Simulation summary

Formula  Space group  Case  Theory  Remark  Result  experiment
Zr4HfO10  #87  +1.5% biaxial strain in the (001) plane, other dimensions held  LDA  -  orientationally averaged effective hole mass (harmonic average) 0.697 mₑ  -
Ge2Si  I-4m2  -  GFN1-xTB (tight binding)  -  orientationally averaged effective hole mass (harmonic average) 0.121 mₑ  -
W4S5Se3  #6  +1% biaxial strain in the (001) plane  r2SCAN+D3(BJ)  -  orientationally averaged effective hole mass (harmonic average) 0.682 mₑ; strain energy E_s 3.149 meV/atom; avg. in-plane stress (+ = tension) 2.709 GPa  -
cubic barium zirconate  #221  -  revPBE  doubtful  orientationally averaged effective hole mass (harmonic average) 1.262 mₑ  -
Ti3HfO8  #10  -1% biaxial strain in the (100) plane  GFN1-xTB (tight binding)  -  orientationally averaged effective hole mass (harmonic average) 0.923 mₑ; strain energy E_s 1.403 meV/atom; avg. in-plane stress (+ = tension) -2.244 GPa  -
raspite (lead tungstate)  -  +1% uniaxial strain along [100], other dimensions held  PBE  -  orientationally averaged effective hole mass (harmonic average) 0.769 mₑ; strain energy E_s 0.153 meV/atom; uniaxial stress (tension positive) 0.677 GPa  -
Ge4Si  Imma  -1.5% biaxial strain in the (001) plane  PBEsol  doubtful: the gap is so narrow that the bands may be inverted  orientationally averaged effective hole mass (harmonic average) 0.078 mₑ  -
GeSi2N4  R3m  +1.2% uniaxial strain along [1-100]  GFN1-xTB (tight binding)  doubtful  orientationally averaged effective hole mass (harmonic average) 2.994 mₑ  -
AgScRb2Cl6  #123  +2% uniaxial strain along [110]  PBEsol  -  orientationally averaged effective hole mass (harmonic average) 0.812 mₑ; strain energy E_s 0.953 meV/atom; uniaxial stress (tension positive) 0.621 GPa  -
lanthanum copper oxyselenide  #129  -1.5% biaxial strain in the (110) plane  PBEsol  -  orientationally averaged effective hole mass (harmonic average) 0.552 mₑ; strain energy E_s 3.721 meV/atom; avg. in-plane stress (+ = tension) -2.224 GPa  LaCuOSe (P4/nmm): hole mass 1.6 m_e (film, 1.7e+21 carriers per cm³, Mg-doped, degenerate, Drude analysis with Hall data, free-carrier absorption)
GeSi7  #121  on the lattice of SnSi7  PBE  -  orientationally averaged effective hole mass (harmonic average) 0.186 mₑ; polycrystalline shear modulus in the Voigt-Reuss-Hill approximation 57.77 GPa; Hill Young's modulus E_H 133.8 GPa; c11 126.4 GPa; c12 34.39 GPa  -
ZrHf3O8  #115  +1.6% biaxial strain in the (100) plane  BLYP  -  orientationally averaged effective hole mass (harmonic average) 1.237 mₑ  -